First-principles data

With RPBE ΔSCF on r2SCAN+rVV10 geometries, we obtain for a C atom (in C4HF6; bonded to 3 F and C) of reacted hexafluorobutadiene (turned into C4HF6 (with H from the slab, on Ru)) on Ru(0001), with a full layer of H in fcc hollows (coverage 0.99 per nm²) (remark: not checked against measurements; other products may be lower) a C 1s CLS (reference: C bonded to 2 F and C in C4F6 gas, adsorbate-free surface WF added) of 0.12 eV. With r2SCAN+rVV10 + harmonic transition-state theory on rescaled rev-vdW-DF2 geometries and vibrations, we obtain for migration of the H atom from a deeper site toward the Al-terminated (100) surface of RuAl (θ_H = 1.4 atoms/nm², lowest minimum 2.15–4.3 Å deep → lowest subsurface minimum ≤ 2.15 Å deep, tunneling excluded) (remark: not checked against measurements) a decimal logarithm of the rate constant k in reciprocal seconds at 200 °C of 11.1, a decimal logarithm of the rate constant k in reciprocal seconds at 300 °C of 11.5 and a decimal logarithm of the rate constant k in reciprocal seconds at 400 °C of 11.7. Calculations on a-HfO2/a-InGaZn4O7 interface with a nearby oxygen vacancy (interface 2, depth 2.9 Å into a-InGaZn4O7, CN(Ga) = 1, CN(Zn) = 3) with HSE06 (remark: one site in one model; one charge is only metastable; the glass itself may hold the carrier; this method missed its lab check) yield a (+1/0) charge transition level above the a-InGaZn4O7 VBM of 2.78 eV, a conduction band minimum of amorphous InGaZn4O7 minus the (+1/0) charge transition level of -0.31 eV, a (+1/0) charge transition level above the a-HfO2 VBM of 2.81 eV and a conduction band minimum of amorphous HfO2 minus the (+1/0) charge transition level of 2.75 eV. Calculations on P(O)H⁻(g) → PH⁻(g) + O(g) with ωB97M-V//ωB97X-D3(BJ) (remark: not checked against measurements) yield a ΔE of dissociation at 0 K of 5.91 eV. With PBEsol on HSE06 geometries, we obtain for an O vacancy with added 2 H (charge +4; 2.0 Å into the amorphous In3GaZn2O8 from the interface; nearest its centre are H at 1.1 Å, O at 1.1 Å and H at 1.3 Å) in a stack of amorphous Al2O3 on an amorphous In3GaZn2O8 substrate (remark: atoms' shifts narrowly missed their lab check; one small model of the interface; includes a wider rearrangement of the stack; the passivant doesn't stay bonded at the defect) a defect-induced initial-state In 3d core-level shift for one atom 2.9 Å from the defect center of 1.46 eV, a defect-induced initial-state O 1s core-level shift for one atom 3.1 Å from the defect center of 0.45 eV, a defect-induced initial-state In 3d core-level shift for one atom 3.2 Å from the defect center of 0.75 eV, a defect-induced initial-state In 3d core-level shift for one atom 3.3 Å from the defect center of 0.79 eV, a defect-induced O 1s core-level binding energy shift (initial-state approximation, single atom at 3.5 Å from the defect centre, lower-valued of 2 groups there) of 0.72 eV and a defect-induced initial-state O 1s binding-energy shift for one atom 3.5 Å from the defect center (higher-valued of 2 site types at that distance) of 1.27 eV. Calculations on a Sr substitutional on Hf in monoclinic HfO2 (charge -2, atom: O with 2 Hf at 1.95 to 2.04 Å and 1 Sr at 2.29 Å, 2.3 Å from the defect) with r2SCAN yield a QTAIM atomic charge of O in the ground state of -1.28 e and a defect-induced change in the Bader charge on oxygen of 0.01 e. With RPBE//rev-vdW-DF2, we obtain for the reaction Mo(HN(CH3)2)(N(CH3)2)N* → Mo(N(CH3)2)N* + HN(CH3)2* on Mo/N-terminated β-Mo2N(001) an activation energy from the adsorbed reactant of 0.98 eV. With PBEsol + Landauer transport, we obtain for the C11b MoSi2(110) homojunction with an interfacial fluorine coverage of 11.3 atoms/nm² (written bottom/top, parallel close-packed rows) (remark: the same calculation in r2SCAN missed its lab check on sharp joins of pure metals; an idealized interface; sensitive to the cell, as the crystal has few channels) a RA product of 409 fΩ m², a mean electron reflection probability of 98.0 % and an area-normalised Landauer conductance, G/A of 0.002397 ×10¹⁵ S/m². With HSE06, we obtain for an O vacancy near the interface of amorphous Al2O3 on amorphous InGaZnO4 (2.4 Å into the amorphous InGaZnO4 from interface 1, total charge +2, reaction: H in the O vacancy + H on a nearby anion → the vacancy + H2) (remark: one path at one site in one model; not checked against measurements) a backward barrier of 0.26 eV. With HSE06 on r2SCAN geometries, we obtain for a Zn atom (bonded to 4 O; 2.70 Å from the defect) at interstitial H (charge -1; as a hydroxyl; nearest metals Zn at 2.7 Å, In at 2.8 Å, Ga at 2.8 Å, In at 3.0 Å and Zn at 3.1 Å) in low-density a-InGaZnO4 (ρ = 5.24 g/cm³) (remark: such values missed their lab check; a learned potential made the glass; metals trap two of the electrons, and in HSE06 such forms are almost never as stable as charge +1; includes a lasting rearrangement of the glass) an electric quadrupole interaction constant C_Q(⁶⁷Zn) of 27.6 MHz. With r2SCAN-D4//PBE0-D3(BJ), we obtain for the gas-phase reaction HfI(OMe)3 → HfI(OMe)2 + OMe (remark: not checked against measurements) a bond dissociation enthalpy at 298 K of 472.1 kJ/mol. Calculations on aqueous Ti-O scission with HF as the etching species (Ti(OH)2F-OTi(OH)3 cluster for TiO2) (1 M etchant, 3 more waters treated explicitly, bond from the metal to the incoming group forms first) with PBE0-D3(BJ)/SMD//B3LYP-D4 (remark: this method missed its lab check; the change with temperature is unreliable; the metal has fewer neighbors than in many solids, so may react far more easily than its film; the metal may hold too few waters; ωB97M-V's barriers on metals are below measured ones; forms with a further bridge, which can be much lower, were left out) yield a per-bond log10 TST rate (rate in s⁻¹) for 1 M etchant at T = 80 °C of 6.4.